DFT results

wet-chemical oxidation of the Si-Si bond in the silicon model cluster SiH3-SiH3 by aqueous H2O2, 6 additional explicit water molecules, 1 M etchant, stepwise oxidation; ωB97M-V/SMD//B3LYP-D4 (remark: this method missed its lab check); G(reactant complex) − G(separated reactants) at 25 °C 28.0 kJ mol⁻¹; ΔG(separated reactants → TS1) for Si-O formation with 2 H transfers at 25 °C 102.3 kJ mol⁻¹; free energy ΔG of the reaction intermediate referenced to infinitely separated reactants (adduct, 25 °C) 91.2 kJ mol⁻¹; Gibbs energy at 25 °C of the 2nd TS (forming bond Si–O, breaking bonds Si–Si and O–O, 2 hydrogen transfers) minus that of the separated reactants 129.3 kJ mol⁻¹; Gibbs energy ΔG of the post-reactive complex relative to the reactants at infinite separation (25 °C) -474.1 kJ mol⁻¹
aqueous cleavage of the Zn-O bond of Zn(OH)(H2O)2-OZn(OH)(H2O)2 (a cluster model of an oxide of In, Ga, Zn or Sn, such as IGZO or ITO) by acid hydrolysis with H3O⁺, explicit solvation by 3 extra waters, 1 molar etchant, hydrolytic mechanism; LC-ωPBE-D3(BJ)/SMD//B3LYP-D4 (remark: this method missed its lab check; includes the metal's uptake of water; the metal may hold too few waters; forms with a further bridge, which can be much lower, were left out); G(reactant complex) − G(separated reactants) at 25 °C -46.8 kJ mol⁻¹; ΔG‡ (Zn–O cleavage, 25 °C, vs. separated reactants) -8.2 kJ mol⁻¹
H3PO4-mediated Si–O bond scission in the SiO2 model cluster Si(OH)3-OSi(OH)3 in water, 1 M etchant, 4 more waters treated explicitly, associative channel; LC-ωPBE-D3(BJ)/SMD//B3LYP-D4 (remark: this method missed its lab check); G(reactant complex) − G(separated reactants) at 25 °C 11.5 kJ mol⁻¹; activation free energy ΔG‡ from the isolated reactants to TS1 at 25 °C (H transfer with formation of the Si-O bond) 58.8 kJ mol⁻¹; free energy ΔG of the reaction intermediate referenced to infinitely separated reactants (adduct, 25 °C) 30.7 kJ mol⁻¹; Gibbs energy change from the separated reactants to transition state 2 (Si–O bond scission accompanied by 4 hydrogen transfers) at 25 °C 68.2 kJ mol⁻¹; Gibbs energy ΔG of the post-reactive complex relative to the reactants at infinite separation (25 °C) 14.9 kJ mol⁻¹
aqueous oxidation of the Si-As bond of SiF3-AsH2 (a cluster model of arsenic-doped silicon) by H2O2, 3 additional explicit water molecules, 1 M etchant, stepwise oxidation; r2SCAN-D4/SMD//B3LYP-D4 (remark: this method missed its lab check); G(reactant complex) − G(separated reactants) at 25 °C 31.2 kJ mol⁻¹; activation free energy ΔG‡ from the isolated reactants to TS1 at 25 °C (H transfer with formation of the Si-O bond) 26.7 kJ mol⁻¹; free energy ΔG of the reaction intermediate referenced to infinitely separated reactants (adduct, 25 °C) 19.7 kJ mol⁻¹; Gibbs free energy of TS2 (As–O bond formation, Si–As and O–O bond cleavage, H transfer) relative to the separated reactants at 25 °C 19.3 kJ mol⁻¹; Gibbs energy ΔG of the post-reactive complex relative to the reactants at infinite separation (25 °C) -378.6 kJ mol⁻¹
Ge cluster model Ge(OH)F2-GeH3 undergoing Ge-Ge oxidation by peroxyacetic acid in water, 3 additional explicit water molecules, 1 M etchant, stepwise oxidation; ωB97M-V/SMD//B3LYP-D4 (remark: this method missed its lab check); G(reactant complex) − G(separated reactants) at 25 °C 24.5 kJ mol⁻¹; Gibbs energy of the first intermediate relative to the separated reactants (with the bond broken and nothing in its place, 25 °C) 35.0 kJ/mol; second-intermediate free energy ΔG measured from the separate reactants at 25 °C (bond ruptured, nothing bound in its place) 36.0 kJ mol⁻¹; Gibbs energy of the third transition state relative to the separated reactants (Ge-O forms, O-O breaks and 2 H transfers, 25 °C) 94.5 kJ/mol; Gibbs energy ΔG of the post-reactive complex relative to the reactants at infinite separation (25 °C) -337.5 kJ mol⁻¹
the aqueous oxidation of the Si-Si bond of Si(OH)-Si at a corner of a ten-atom cage cut from silicon and capped with H, as on a (111) face (a cluster model of silicon) by H2O2 with HCl, 3 further explicit waters, etchant at 1 mol/L, its parts already together, multistep oxidation; LC-ωPBE-D3(BJ)/SMD//B3LYP-D4 (remark: this method missed its lab check); G(reactant complex) − G(separated reactants) at 25 °C 19.6 kJ mol⁻¹; activation free energy ΔG‡ from the isolated reactants to TS1 at 25 °C (H transfer with formation of the Si-O bond) 97.0 kJ mol⁻¹; free energy ΔG of the reaction intermediate referenced to infinitely separated reactants (adduct, 25 °C) 90.4 kJ mol⁻¹; Gibbs free energy of TS2 (Si–O formation, Si–Si and O–O cleavage, H transfer) relative to the separated reactants at 25 °C 135.5 kJ mol⁻¹; Gibbs energy ΔG of the post-reactive complex relative to the reactants at infinite separation (25 °C) -483.0 kJ mol⁻¹
Si-N bond-breaking reaction in wet etching of silicon nitride (modeled as a Si(OH)2F-NHSiH3 cluster) by aqueous HF2⁻ with NH4⁺, extra explicit H2O: 3, etchant: 1 mol/L, preassociated, mechanism: associative; r2SCAN-D4/SMD//B3LYP-D4 (remark: this method missed its lab check); G(reactant complex) − G(separated reactants) at 25 °C 5.3 kJ mol⁻¹; free energy of the Si–F bond-forming transition state TS1 relative to the isolated reactants at 25 °C 31.4 kJ mol⁻¹; Gibbs energy change from the separated reactants to the first intermediate (adduct) at 25 °C 3.9 kJ mol⁻¹; Gibbs free energy of the second transition state (H transfer) relative to the separated reactants at 25 °C 8.8 kJ mol⁻¹; second-intermediate free energy referenced to the free reactants (adduct, 25 °C) -11.3 kJ mol⁻¹; TS3 free energy vs. free reactants (Si-N bond rupture, 25 °C) -6.0 kJ mol⁻¹
the aqueous oxidation of the Ge-Si bond of GeH2(SiH3)-SiH3 (a cluster model of SiGe) by H2O2, 4 further explicit waters, etchant at 1 mol/L, multistep oxidation; ωB97M-V/C-PCM//B3LYP-D4 (remark: this method missed its lab check); G(reactant complex) − G(separated reactants) at 25 °C 37.2 kJ mol⁻¹; ΔG (separated reactants → intermediate, bond uncleaved, T = 25 °C) 110.5 kJ mol⁻¹; Gibbs energy of the second transition state relative to the separated reactants (Ge-O forms, Ge-Si breaks, O-O breaks and H transfer, 25 °C) 130.9 kJ/mol; Gibbs energy ΔG of the post-reactive complex relative to the reactants at infinite separation (25 °C) -390.3 kJ mol⁻¹